Calculated properties

We ran rev-vdW-DF2//r2SCAN+rVV10 on the etch step (*Si)2(*SiF)SiF → the surface without it + SiF2(g) (SiF2 leaving, with its neighbour's F; doped with P; P in place of a subsurface Si, two bonds from the site) on fluorine-passivated Si(100)-2×1 surface with one fluorine atom on each dimer atom (supercell cross-section 1.18 nm²) (remark: r2SCAN+rVV10 missed its lab check on desorption; for the first to leave a perfect terrace; for very heavy doping, and the dopant's effect is uncertain by about 0.1 eV) and found that its E$_{des}$ of the gaseous product is 0.44 eV.
We ran r2SCAN meta-GGA on an O atom (bonded to 3 Ga; 2.29 Å from the defect) at an O vacancy (charge 0; the missing O was bonded to 3 Ga; nearest metals Ga at 1.4 Å, Ga at 1.7 Å, Ga at 2.8 Å, Ga at 3.1 Å and Ga at 3.3 Å) in amorphous indium gallium oxide with an atomic In:Ga ratio of 1:5 (remark: not checked against measurements; a learned potential made the glass; includes a lasting rearrangement of the glass; with the core hole its sign may differ) and found that its initial-state chemical shift of the O 1s binding energy from its mean in the defect-free film is -0.35 eV and its initial-state ΔBE(O 1s) vs. the same atom without the defect is 0.06 eV.
When an In atom (with a share of the trapped electrons; neighbours O at 2.14, 2.22, 2.24 and 2.46 Å; nearest metal Zn at 2.69 Å; 2.37 Å from the defect) at an O vacancy (charge 0; the missing O was bonded to 1 In and 3 Zn; nearest metals Zn at 1.7 Å, In at 2.4 Å, Zn at 2.4 Å, Zn at 2.7 Å and Zn at 3.0 Å) in amorphous indium zinc oxide with an atomic In:Zn ratio of 1:2 is calculated with r2SCAN meta-GGA (remark: such values missed their lab check, which had only other elements; a learned potential made the glass), the ¹¹⁵In NMR quadrupolar coupling parameter C_Q is -325 MHz and the η (EFG) is 0.30.
We ran HSE06 hybrid DFT on a Ga atom (bonded to 3 O at 1.77 to 1.86 Å and 1 N at 2.10 Å; bonded to the added N; 4.2 Å into the amorphous InGaZnO4 from the interface) at an O vacancy with added N (charge +5; 3.5 Å into the amorphous InGaZnO4 from the interface) in a stack of a-Al$_{2}$O$_{3}$/a-InGaZnO$_{4}$ stack (remark: one small model of the interface; includes a wider rearrangement of the stack; an unsure alignment; atoms move off their sites; the defect has rebonded away from its first site) and found that its IAO-derived net atomic charge q(Ga) in the ground state is 0.98 e.
When a Ga atom (bonded to 5 O at 1.88 to 2.04 Å) in amorphous gallium zinc oxide with an atomic Ga:Zn ratio of 5:1 (sample 5, generated by quenching, no defect introduced) is calculated with r2SCAN with semicore states (remark: such values missed their lab check; a learned potential made the glass), the nuclear quadrupole coupling constant C_Q of ⁷¹Ga is 15.5 MHz.
We ran r2SCAN+rVV10 on InP(110) + 4.1 I/nm² (adsorbed on the bare surface) (1.47 nm^2 surface supercell) (remark: a rebuilt layer, which a real surface needn't reach) and found that its average Bader charge, before surface modification, on surface In atoms that receive 1 added I is 0.90 e, its avg. Bader partial charge, surface In carrying 1 added I, after modification is 1.01 e, its d$_{bb}$(In–P), mean over intact back bonds, before modification, surface In bonded to 1 added I is 2.538 Å and its mean In–P back-bond length after modification, intact back bonds of surface In bonded to 1 added I is 2.580 Å.
When GaAlAs2 (P-4m2) with S on 3.12% of the As sites (6.8×10²⁰ cm⁻³) (ordered alloy, periodic array of neutral dopants, at the undoped r2SCAN lattice, no spin-orbit coupling) is calculated with r2SCAN meta-GGA (remark: the same calculation in HSE06 missed its lab check), the m$_{opt}$,∥c (undoped host, RBA, matched electron concentration) is 0.387 m_0 and the m*$_{opt}$ ⊥ c (undoped host, rigid bands, same n) is 0.306 m_0.
We ran HISS on an O vacancy in the interfacial region between HfO$_{2}$ and the Ga-terminated GaAs(001) substrate (4.4 Å into the amorphous HfO2 from interface 2, the lower cation-terminated (001) face of GaAs against HfO2, at a site bonded to 3 Hf) (remark: one site in one model; shallow levels aren't counted; a lower structure may be missing) and found that its thermodynamically stable charge state for all Fermi levels in the GaAs gap is 2 e.
We ran optB86b-vdW on r2SCAN geometries on Ti migration by the vacancy mechanism in WC [P-6m2] (on W's site, paired with a vacancy of W) (remark: not checked against measurements; activation energies built on it missed their lab check) and found that its activation energy for migration within the (001) plane is 3.80 eV, its upper bound on the migration barrier for three-dimensional diffusion is 4.14 eV and its peak energy of the highest impurity–vacancy exchange step, measured from the most strongly bound impurity–vacancy pair is 2.24 eV.
When the elementary step SiH$_{3}$SiH$_{2}$* → SiH$_{3}$* + SiH$_{2}$* over (Ni,Si)-terminated NiSi(010) indexed with b < a < c is calculated with RPBE//rev-vdW-DF2 (remark: not checked against measurements; a pose with a barely broken bond is lower), the reaction energy with each species adsorbed separately is -0.42 eV.
When the removal of one surface atom as RhI3(g) on initially bare Rh(111), after adsorbing 5.4 I per nm² (0.75 nm² cell) is calculated with RPBE//r2SCAN+rVV10 (remark: not checked against measurements; an upper bound; r2SCAN+rVV10's magnetism here may be an artefact), the energy of removal at the most favourable site found, using surface ligands where any are needed is 5.93 eV.
When a Zn atom (bonded to 5 O at 1.93 to 2.45 Å) in amorphous In-Ga-Zn oxide (In:Ga:Zn = 1:3:6) (defect-free, quenched sample 8) is calculated with r2SCAN with semicore states (remark: such values missed their lab check; a learned potential made the glass), the ⁶⁷Zn quadrupole coupling constant (C_Q) is 23.3 MHz.
We ran PBEsol on HSE06 geometries on the C–B complex (CN–BSi) in sinoite (disilicon dinitride oxide) (charge -1, spin 1/2, about C1 symmetry, nucleus: B with 1 O at 1.49 Å, 2 N at 1.60 Å and 1 C at 1.63 Å, part of the defect, 1.63 Å from the atom with the most spin) and found that its isotropic ¹¹B hyperfine coupling constant is -18.9 MHz, its axial part b of the boron-11 hyperfine tensor (where A∥ = a + 2b) is 1.55 MHz, its nuclear quadrupole coupling constant of ¹¹B is -1.00 MHz and its ∫(ρ↑ − ρ↓) dV over the atom's Voronoi cell is 0.000 electrons.
When the reaction 2 Al(CH3CH(CH2)CH3)3(g) + Cu(acac)2(g) → CuAl2(s) + 3/2 CH3CHCHC(CH3)O(g) + 6 CH3C(CH2)CH3(g) + 5/2 CO(g) + 4 H2(g) (acac: acetylacetonate) is calculated with RPBE//rev-vdW-DF2 (remark: this method missed its lab check, putting depositions too far uphill), the E$_{elec}$(products) − E$_{elec}$(reactants) is 4.62 eV, the Gibbs free energy change at 200 °C for gaseous reactants and products each at 1 bar is -4.57 eV, the Gibbs free energy change at 300 °C for gaseous reactants and products each at 1 bar is -6.21 eV and the Gibbs free energy change at 400 °C for gaseous reactants and products each at 1 bar is -7.85 eV.
When gaseous SiH2(vinyl) (name: dihydrido(vinyl)silicon) is calculated with binary-encounter-Bethe (BEB) theory on G0W0 levels//ωB97X-D3(BJ) (remark: not checked against measurements), the total electron-impact ionization cross section Q$_{ion}$(70 eV) is 9.69 Å², the total electron-impact ionization cross section Q$_{ion}$(100 eV) is 9.12 Å², the total electron-impact ionization cross section Q$_{ion}$(200 eV) is 6.89 Å², the total electron-impact ionization cross section Q$_{ion}$(500 eV) is 3.89 Å² and the total electron-impact ionization cross section Q$_{ion}$(1000 eV) is 2.32 Å².
We ran RPBE + harmonic transition-state theory on rescaled r2SCAN geometries and vibrations on He migration by the interstitial mechanism in TaC [Fm-3m] (under 1 bar of He, as if the solution stayed dilute and no compound formed) (remark: not checked against measurements; the barrier differs much at the rougher settings that chose the path) and found that its log₁₀ of the permeability Φ (atoms m⁻¹ s⁻¹) at 100 °C is -75.6, its log₁₀ of the permeability Φ (atoms m⁻¹ s⁻¹) at 400 °C is -34.6 and its log₁₀ of the permeability Φ (atoms m⁻¹ s⁻¹) at 800 °C is -15.7.